Simulation summary

[r²SCAN] MoSeS (P-3m1): EPC constant λ at an n-type doping level of 0.05 electrons/atom (r2SCAN) = 0.50, Allen-Dynes logarithmic average frequency ω_ln for n-type doping of 0.05 carriers per atom, calculated with r2SCAN = 20.2 meV, T_c (anisotropic, r2SCAN, 0.05 e⁻/atom doping) = 2.6 K, r2SCAN superconducting T_c for n-type doping of 0.05 electrons/atom = 2.6 K
[r²SCAN] orthorhombic ScInTe₃ (Cmc2₁): EPC constant λ at an n-type doping level of 0.05 electrons/atom (r2SCAN) = 0.24, Allen-Dynes logarithmic average frequency ω_ln for n-type doping of 0.05 carriers per atom, calculated with r2SCAN = 9.3 meV, T_c (anisotropic, r2SCAN, 0.05 e⁻/atom doping) = 0.0 K, r2SCAN superconducting T_c for n-type doping of 0.05 electrons/atom = 0.0 K